Computed values

wurtz-kesterite SnZnLi2Se4 | r2SCAN+rVV10 | ΔH_f -0.93 eV/atom
Cu2InAlSe3S (P1) | r2SCAN | mass density 5.04 g/cm³ | formation energy ΔE_cp relative to the most competing phases 25 meV atom⁻¹ | crystal binding energy relative to isolated atoms 3.73 eV/atom